When I1 K1 Ni1 O6 (space group P312) is calculated with PET-OMAD-S (machine-learned potential), the elastic stiffness c44 is 14.54 GPa, the Poisson's ratio (Hill) is 0.280, the longitudinal sound velocity v_l (polycrystalline) is 4.812 km s⁻¹, the polycrystalline transverse sound velocity is 2.660 km s⁻¹ and the Debye temperature Θ_D from the average sound velocity is 360.5 K.

When TaVPt2 (space group P4/mmm) is calculated with PET-OMat-S (machine-learned potential), the elastic stiffness c44 is 145.4 GPa, the Poisson's ratio (Hill) is 0.271, the longitudinal sound velocity v_l (polycrystalline) is 4.835 km s⁻¹, the polycrystalline transverse sound velocity is 2.709 km s⁻¹ and the Debye temperature Θ_D from the average sound velocity is 361.1 K.

We ran PET-OMat-S (machine-learned potential) on iron diboride (space group P6/mmm) (on the lattice of TaB2) and found that its elastic stiffness c44 is 11.07 GPa and its Poisson's ratio (Hill) is 0.341.

When Ca2 Mg1 N1 Zn1 (space group P4/mmm) is calculated with SevenNet-l3i5 (machine-learned potential), the elastic stiffness c44 is 33.98 GPa, the Poisson's ratio (Hill) is 0.252, the longitudinal sound velocity v_l (polycrystalline) is 5.763 km s⁻¹, the polycrystalline transverse sound velocity is 3.318 km s⁻¹ and the Debye temperature Θ_D from the average sound velocity is 402.2 K.

We ran PET-OMat-S (machine-learned potential) on zinc sulfide (space group P42/mnm) and found that its elastic stiffness c44 is 25.00 GPa, its Poisson's ratio (Hill) is 0.308, its longitudinal sound velocity v_l (polycrystalline) is 5.170 km s⁻¹, its polycrystalline transverse sound velocity is 2.721 km s⁻¹ and its Debye temperature Θ_D from the average sound velocity is 327.0 K. When ZnS (phase not stated) is measured, the Poisson's ratio is 0.3 and the Debye temperature is 315 K (calorimetric, low-temperature limit). When ZnS (sphalerite, F-43m) is measured, the longitudinal speed of sound is 5.38 km/s and the transverse speed of sound is 2.56 km/s (mean value for mineral).

When Ge3Si3N8 (space group P-6) is calculated with PET-OMAD-S (machine-learned potential), the elastic stiffness c44 is 67.38 GPa, the Poisson's ratio (Hill) is 0.310, the H_V (empirical estimate) is 13.42 GPa, the longitudinal sound velocity v_l (polycrystalline) is 8.640 km s⁻¹, the polycrystalline transverse sound velocity is 4.537 km s⁻¹ and the Debye temperature Θ_D from the average sound velocity is 671.6 K.

We ran PET-OMat-S (machine-learned potential) on ordered Sn0.125Ge0.8125Si0.0625 (space group P3m1) and found that its elastic stiffness c44 is 31.33 GPa, its Poisson's ratio (Hill) is 0.221, its H_V (empirical estimate) is 5.411 GPa, its longitudinal sound velocity v_l (polycrystalline) is 4.481 km s⁻¹, its polycrystalline transverse sound velocity is 2.682 km s⁻¹ and its Debye temperature Θ_D from the average sound velocity is 301.4 K.

We ran PET-OMat-S (machine-learned potential) on C1 Si6 Ta10 (space group P-31m) and found that its elastic stiffness c44 is 113.1 GPa, its Poisson's ratio (Hill) is 0.266, its longitudinal sound velocity v_l (polycrystalline) is 5.361 km s⁻¹, its polycrystalline transverse sound velocity is 3.029 km s⁻¹ and its Debye temperature Θ_D from the average sound velocity is 403.9 K.

We ran DFT-PBEsol on Bi1 Cs1 Na2 (space group R-3m) and found that its elastic stiffness c44 is 5.86 GPa, its Poisson's ratio (Hill) is 0.167, its longitudinal sound velocity v_l (polycrystalline) is 2.202 km s⁻¹, its polycrystalline transverse sound velocity is 1.392 km s⁻¹ and its Debye temperature Θ_D from the average sound velocity is 134.3 K.

When Cs3 Cu2 I1 (space group P4/mmm) is calculated with MACE-MPA-0+D3(BJ) (machine-learned potential), the elastic stiffness c44 is 3.39 GPa, the Poisson's ratio (Hill) is 0.268, the longitudinal sound velocity v_l (polycrystalline) is 2.108 km s⁻¹, the polycrystalline transverse sound velocity is 1.187 km s⁻¹ and the Debye temperature Θ_D from the average sound velocity is 113.2 K.

When Mn4C3O (space group R-3m) is calculated with MACE-MPA-0 (machine-learned potential), the elastic stiffness c44 is 56.91 GPa, the Poisson's ratio (Hill) is 0.230, the longitudinal sound velocity v_l (polycrystalline) is 5.477 km s⁻¹, the polycrystalline transverse sound velocity is 3.245 km s⁻¹ and the Debye temperature Θ_D from the average sound velocity is 507.1 K.

We ran PET-OMAD-S (machine-learned potential) on Lu1 N2 V1 (space group P63/mmc) (on the lattice of LuNbN2) and found that its elastic stiffness c44 is 100.7 GPa, its Poisson's ratio (Hill) is 0.179, its longitudinal sound velocity v_l (polycrystalline) is 5.942 km s⁻¹, its polycrystalline transverse sound velocity is 3.714 km s⁻¹ and its Debye temperature Θ_D from the average sound velocity is 543.0 K.

When As4 Be1 Cd1 Ge2 (space group I-42m) is calculated with PET-MAD-S 1.6 (machine-learned potential), the elastic stiffness c44 is 47.55 GPa, the Poisson's ratio (Hill) is 0.264, the longitudinal sound velocity v_l (polycrystalline) is 4.656 km s⁻¹, the polycrystalline transverse sound velocity is 2.638 km s⁻¹ and the Debye temperature Θ_D from the average sound velocity is 309.4 K.

We ran SevenNet-l3i5 (machine-learned potential) on Cd1 Hg2 Te5 Zn2 (space group R3m) and found that its elastic stiffness c44 is 12.28 GPa, its Poisson's ratio (Hill) is 0.328, its longitudinal sound velocity v_l (polycrystalline) is 2.963 km s⁻¹, its polycrystalline transverse sound velocity is 1.499 km s⁻¹ and its Debye temperature Θ_D from the average sound velocity is 154.7 K.

We ran HSE12s on Al1 Ti1 Zn1 (space group P63/mmc) and found that its elastic stiffness c44 is 93.82 GPa, its Poisson's ratio (Hill) is 0.197, its longitudinal sound velocity v_l (polycrystalline) is 6.858 km s⁻¹, its polycrystalline transverse sound velocity is 4.215 km s⁻¹ and its Debye temperature Θ_D from the average sound velocity is 556.4 K.

We ran SevenNet-0 (machine-learned potential) on WRu5Si4 (space group P4/mmm) and found that its elastic stiffness c44 is 49.00 GPa, its Poisson's ratio (Hill) is 0.405, its longitudinal sound velocity v_l (polycrystalline) is 5.901 km s⁻¹, its polycrystalline transverse sound velocity is 2.362 km s⁻¹ and its Debye temperature Θ_D from the average sound velocity is 336.6 K.

When Fe2NiPt (space group P4/mmm) is calculated with EAM (force field), the elastic stiffness c44 is 85.30 GPa, the Poisson's ratio (Hill) is 0.388, the longitudinal sound velocity v_l (polycrystalline) is 4.211 km s⁻¹, the polycrystalline transverse sound velocity is 1.800 km s⁻¹ and the Debye temperature Θ_D from the average sound velocity is 266.5 K.

When SnSi5 (space group R32) (on the lattice of GeSi5) is calculated with DFT-PBEsol, the elastic stiffness c44 is 36.94 GPa, the Poisson's ratio (Hill) is 0.290, the longitudinal sound velocity v_l (polycrystalline) is 7.026 km s⁻¹, the polycrystalline transverse sound velocity is 3.819 km s⁻¹ and the Debye temperature Θ_D from the average sound velocity is 463.3 K.

We ran PET-OMat-S (machine-learned potential) on C1 Rh1 Y1 (space group P42/mmc) and found that its elastic stiffness c44 is 38.04 GPa, its Poisson's ratio (Hill) is 0.321, its longitudinal sound velocity v_l (polycrystalline) is 5.515 km s⁻¹, its polycrystalline transverse sound velocity is 2.831 km s⁻¹ and its Debye temperature Θ_D from the average sound velocity is 370.1 K.

We ran rigid-ion Morse (force field) on β-cristobalite silica (space group I-42d) (remark: doubtful) and found that its elastic stiffness c44 is 79.71 GPa, its Poisson's ratio (Hill) is 0.321, its longitudinal sound velocity v_l (polycrystalline) is 10.15 km s⁻¹, its polycrystalline transverse sound velocity is 5.209 km s⁻¹ and its Debye temperature Θ_D from the average sound velocity is 675.4 K. When SiO2 (amorphous) is measured, the Poisson's ratio is 0.17 (glass). When SiO2 (amorphous, fused quartz) is measured, the longitudinal speed of sound is 5968 m/s, the transverse speed of sound is 3764 m/s and the Debye temperature is 496 K (from elastic constants, ultrasonic).

We ran PET-OMat-S (machine-learned potential) on Fe1 Si5 (space group I4/mcm) and found that its elastic stiffness c44 is 18.47 GPa, its Poisson's ratio (Hill) is 0.342, its longitudinal sound velocity v_l (polycrystalline) is 6.657 km s⁻¹, its polycrystalline transverse sound velocity is 3.262 km s⁻¹ and its Debye temperature Θ_D from the average sound velocity is 461.0 K.

We ran PET-OMAD-S (machine-learned potential) on Ag3 Ga2 Se6 Tl1 (space group I-4) and found that its elastic stiffness c44 is 21.18 GPa, its Poisson's ratio (Hill) is 0.364, its longitudinal sound velocity v_l (polycrystalline) is 3.487 km s⁻¹, its polycrystalline transverse sound velocity is 1.611 km s⁻¹ and its Debye temperature Θ_D from the average sound velocity is 183.2 K.

When B1 Ga1 N2 (space group R3m) is calculated with PET-OMAD-S (machine-learned potential), the elastic stiffness c44 is 137.3 GPa, the Poisson's ratio (Hill) is 0.264, the H_V (empirical estimate) is 20.50 GPa, the longitudinal sound velocity v_l (polycrystalline) is 8.973 km s⁻¹, the polycrystalline transverse sound velocity is 5.081 km s⁻¹ and the Debye temperature Θ_D from the average sound velocity is 822.0 K.

We ran HSE12s on TaCo (space group P4/mmm) (on the lattice of TaPd) and found that its elastic stiffness c44 is 78.76 GPa and its largest local magnetic moment (spin contribution) is 1.990 Bohr magnetons.